LDA gives the (100) face of CsCdAs (cesium cadmium arsenide) (#129) (9.2 Å film) (remark: doubtful: it includes the strain energy of another functional's geometry) a surface energy of 0.5 J/m2.
r²SCAN+SOC predicts that the (11-20) surface of Mg8LaSb6 (R-3) (8.1 Å film) (remark: doubtful: it includes the strain energy of another functional's geometry) has a surface energy of 0.7 J/m2.
EAM (force field) gives the (100) face of Zr-Ni-Cu compound ZrNi2Cu (#139) (5.7 Å film) a surface energy of 2.2 J/m2.
r2SCAN predicts that the CrB-type vanadium monoboride(100) surface (#63) (6.0 Å film) has a surface energy of 4.6 J/m2.